DFT results

crystal & symmetry & functional & remark & E_mix (ref. RhNiZn2 and CoNiZn2, both Fm-3m) [meV per atom] \\
\hline
CoRh2Ni3Zn6 & Immm & optB88-vdW & doubtful: it includes the strain energy of another functional's geometry & 3.471 \\